Computed values

| Formula | Symmetry | Case | Method | Remark | Isotropic ²⁹Si hyperfine coupling a [MHz] | Axial ²⁹Si hyperfine coupling b (A∥ = a + 2b) [MHz] |
|---|---|---|---|---|---|---|
| 4H-SiC | - | Mn on the Si site (Mn_Si), 4H polytype, charge -1, spin 2, on the quasi-cubic site of Si, about Cs symmetry, nucleus: Si with 4 C at 1.85 to 1.90 Å, 3.12 Å from the atom with the most spin, mean of 2 alike | DD-PBE0 on HSE06 geometries | the isotropic part lacks core polarization | -9.37 | -0.69 |
| Si | - | pair made of a substitutional Zn impurity and an interstitial F atom (Zn_Si–Fᵢ), charge 0, spin 1/2, about Cs symmetry, nucleus: Si with 1 Zn at 2.32 Å and 3 Si at 2.32 to 2.35 Å, 4.12 Å from the atom with the most spin, mean of 2 alike | HSE06 hybrid DFT | the isotropic part lacks core polarization | -11.9 | -6.30 |
| α-quartz SiO2 | P3221 | interstitial O next to interstitial O, charge +1, spin 1/2, about C2 symmetry, nucleus: Si with 4 O at 1.60 to 1.62 Å, 3.59 Å from the atom with the most spin, mean of 2 alike | r2SCAN on HSE06 geometries | the isotropic part lacks core polarization | 0.39 | -0.31 |
| β-Si₃N₄ | - | S on the N site (S_N), charge -2, spin 1/2, on the N site with 3 Si at a mean 1.74 Å, about C1 symmetry, nucleus: Si with 3 N at 1.77 to 1.85 Å and 1 Si at 2.44 Å, 3.03 Å from the atom with the most spin | PBEsol on HSE06 geometries | this charge is never the stable one; the isotropic part lacks core polarization | -45.4 | -9.51 |